Simulation summary

Compound  Symmetry  System  Method  N(E) within ~0.4 eV of E$_{F}$ [states/eV per atom]
PdCu$_{19}$  P4/mmm  $\mathrm{Li_{Cu}}$ (site 3 of 8), 5.26% Li doping  MS-PBEl  0.315
V$_{3}$CuAg  Fmm2  -  vdW-DF-cx  0.831
HfWNiSi$_{3}$  Pm  -  PBEsol  0.430
TaIrRh  P6$_{3}$/mmc  $\mathrm{V_{Ir}}^{0}$, 36-atom supercell  HSE06  0.413
HfZr$_{3}$Se$_{4}$Te$_{4}$  Cm  -  optB88-vdW  0.230
La$_{5}$InTe$_{4}$  I4/m  -  r2SCAN  0.487
Ti$_{4}$AlGeC$_{2}$  P$\bar{6}$m2  -  LDA  0.403
Ti$_{4}$TaGe$_{3}$  I4/mcm  -  r2SCAN  0.748
NbNi2Te2Se  P21/m  -  r2SCAN+rVV10  0.542
Ti$_{2}$AlN  P6$_{3}$/mmc  $\mathrm{Ag_{Al}}$, 12.5% Ag doping  HISS  0.320
Nb$_{2}$CN  Imm2  -  PBEsol  0.493
Sc2Rh5ZnB2  P4/mbm  neutral B-on-Zn antisite, simulation box of 40 atoms  PBEsol  0.351